Simulation summary

At the LDA level, Ge2SbGaTe5 in P3m1 (remark: doubtful: it includes the strain energy of another functional's geometry) shows a formation energy of -0.10 eV per atom.
According to HSE03, La2LuScO6 (lanthanum lutetium scandium oxide) in Pm has a calculated energy band gap of 4.69 eV.
According to revPBE, Sr2BiTaO6 in P4/mmm has a density of states N(E) averaged over approximately EF ± 0.2 eV of 0.094 states/eV per atom.
According to rSCAN, Mg6SnP (magnesium tin phosphide) in Amm2 (remark: doubtful) has a density of states N(E) averaged over approximately EF ± 0.2 eV of 0.341 states/eV per atom.